{"compound": "amorphous HfO2 with 6.7 OH/nm²", "system": "reaction O-H* + HfCl4 → O-HfCl3* + HCl at a full inhibitor layer of p-toluidine (bound by toluidine + OH* → C7H8N* + H2O; 4.2 per nm²), in-plane cell area 1.19 nm², pressure of the gas 10 Pa", "method": "transition-state theory on rev-vdW-DF2//r²SCAN+rVV10", "remark": "not checked against measurements; an unconfirmed saddle; one patch of a glass that a learned potential made; other bonds change too; with estimated vibrations", "log10 of the surface reaction rate constant relative to the adsorbed state, k in s⁻¹, T = 250 °C": -6.9}
{"compound": "wurtzite CoO(0001) with 5.7 bridging OH per nm² (a model of cobalt's native oxide)", "system": "reaction O-[C3H9Si]* + HfCl4 → O-HfCl3* + [C3H9Si]Cl at a full inhibitor layer of (dimethylamino)trimethylsilane (bound by SiMe3(NMe2) + H* → SiC3H9* + C2H7N; 2.8 per nm²), less one molecule per cell,, 1.40 nm² cell, gas at 10 Pa", "method": "transition-state theory on HSE06-D3(BJ)//r²SCAN+rVV10", "remark": "not checked against measurements; a higher saddle may lie on the way; from a constrained structure, not a true saddle; with estimated vibrations", "log10 of the net rate per site in s⁻¹ at 150 °C, ignoring competing reactions": -17.0, "log10 of the net rate per site in s⁻¹ at 250 °C, ignoring competing reactions": -11.2, "log10 of the net rate per site in s⁻¹ at 350 °C, ignoring competing reactions": -7.3}